{"formula": "Sn7Sb", "sg": "I-42m, no. 121", "xc": "PET-OMAD-S (machine-learned potential)", "frequency of the lowest Γ-point optical mode (negative values denote imaginary frequencies) [1/cm]": 29.60}
{"formula": "NiP", "sg": "Cmcm", "xc": "PBEsol", "frequency of the lowest Γ-point optical mode (negative values denote imaginary frequencies) [1/cm]": 79.80}
{"formula": "Ti2ZnN", "sg": "R-3m, no. 166", "xc": "PBEsol", "frequency of the lowest Γ-point optical mode (negative values denote imaginary frequencies) [1/cm]": 130.1, "phonon-limited in-plane resistivity ρ_ab at 300 K [μΩ cm]": 33.49, "phonon contribution to the c-axis resistivity at 300 K [μΩ cm]": 39.37, "electron-phonon coupling constant λ": 0.546, "electron MFP at 300 K [nm]": 3.762}
{"formula": "NaGaSe2", "sg": "I-42d, no. 122", "xc": "PBEsol", "frequency of the lowest Γ-point optical mode (negative values denote imaginary frequencies) [1/cm]": 50.57, "direction-averaged optical dielectric constant": 5.635, "direction-averaged n(0)": 2.374}
{"formula": "Mg3BeTe4", "sg": "P-43m, no. 215", "xc": "BLYP", "frequency of the lowest Γ-point optical mode (negative values denote imaginary frequencies) [1/cm]": 65.05}
{"formula": "thallous iodate (TlIO3)", "sg": "R3m, no. 160", "xc": "r²SCAN", "frequency of the lowest Γ-point optical mode (negative values denote imaginary frequencies) [1/cm]": 42.38}
{"formula": "Ti2CuSn", "sg": "P4/mmm, no. 123", "xc": "AM05", "frequency of the lowest Γ-point optical mode (negative values denote imaginary frequencies) [1/cm]": 133.1}
{"formula": "CuNiP", "sg": "F-43m, no. 216", "xc": "SOGGA", "frequency of the lowest Γ-point optical mode (negative values denote imaginary frequencies) [1/cm]": 204.4}
{"formula": "KNa2As", "sg": "Fm-3m", "xc": "PBEsol+D3(BJ)", "frequency of the lowest Γ-point optical mode (negative values denote imaginary frequencies) [1/cm]": 118.8}
{"formula": "stannite Cu2CdGeSe4", "sg": "I-42m", "case": "+0.8% uniaxial strain along [100]", "xc": "PBEsol", "frequency of the lowest Γ-point optical mode (negative values denote imaginary frequencies) [1/cm]": 43.65}
{"formula": "altaite (lead(II) telluride)", "case": "[111] axis strained uniaxially by +3.6%", "xc": "PBEsol", "frequency of the lowest Γ-point optical mode (negative values denote imaginary frequencies) [1/cm]": 21.50}
{"formula": "In2AlN2Sb", "sg": "P3m1, no. 156", "xc": "LDA", "frequency of the lowest Γ-point optical mode (negative values denote imaginary frequencies) [1/cm]": 26.38}
{"formula": "NbBSe", "sg": "R-3m", "case": "+0.75% uniaxial strain along [1-100]", "xc": "r2SCAN+D3(BJ)", "frequency of the lowest Γ-point optical mode (negative values denote imaginary frequencies) [1/cm]": 103.3}
{"formula": "InGa3P2As2", "sg": "P3m1, no. 156", "case": "external pressure of 4 GPa", "xc": "PBEsol", "frequency of the lowest Γ-point optical mode (negative values denote imaginary frequencies) [1/cm]": 41.01}
{"formula": "KAuCdS2", "sg": "P2/c, no. 13", "xc": "PBEsol", "frequency of the lowest Γ-point optical mode (negative values denote imaginary frequencies) [1/cm]": 35.73, "direction-averaged optical dielectric constant": 5.220, "direction-averaged n(0)": 2.285}
{"formula": "L12 PtPd3", "xc": "LDA", "frequency of the lowest Γ-point optical mode (negative values denote imaginary frequencies) [1/cm]": 141.8}
{"formula": "Sr2Au3Ga", "sg": "Pmm2", "xc": "HSE06", "frequency of the lowest Γ-point optical mode (negative values denote imaginary frequencies) [1/cm]": 49.90}
{"formula": "CaMgSi2N4", "sg": "I-4, no. 82", "xc": "PBEsol", "frequency of the lowest Γ-point optical mode (negative values denote imaginary frequencies) [1/cm]": 195.7, "direction-averaged optical dielectric constant": 4.907, "direction-averaged n(0)": 2.215, "birefringence (n_e − n_o)": 0.027}
{"formula": "Cs2Na2Mg4As3P", "sg": "I4mm, no. 107", "case": "external pressure of 2 GPa", "xc": "PBEsol", "frequency of the lowest Γ-point optical mode (negative values denote imaginary frequencies) [1/cm]": 59.27}
{"formula": "Eu2PdPtGe6", "sg": "Amm2, no. 38", "xc": "PBEsol", "frequency of the lowest Γ-point optical mode (negative values denote imaginary frequencies) [1/cm]": 69.44}
{"formula": "CsAgBr2", "sg": "P4/nmm, no. 129", "xc": "PBEsol", "frequency of the lowest Γ-point optical mode (negative values denote imaginary frequencies) [1/cm]": 23.51, "direction-averaged optical dielectric constant": 3.751, "direction-averaged n(0)": 1.937, "birefringence (n_e − n_o)": -0.078}
{"formula": "ordered GaTe0.75Se0.25", "sg": "Pm, no. 6", "case": "+3% shear deformation between [100] and [010]", "xc": "PET-OMat-S+D3(BJ) (machine-learned potential)", "frequency of the lowest Γ-point optical mode (negative values denote imaginary frequencies) [1/cm]": 43.53}
{"formula": "CdHgZnTe3", "sg": "Imm2, no. 44", "xc": "r²SCAN", "frequency of the lowest Γ-point optical mode (negative values denote imaginary frequencies) [1/cm]": 24.09, "average lattice thermal conductivity at 300 K [W/mK]": 1.476, "mean κ_lat of the monoisotopic crystal at T = 300 K [W/mK]": 1.489}
{"formula": "NiAlH6", "sg": "R-3, no. 148", "xc": "HSE06", "frequency of the lowest Γ-point optical mode (negative values denote imaginary frequencies) [1/cm]": 192.7}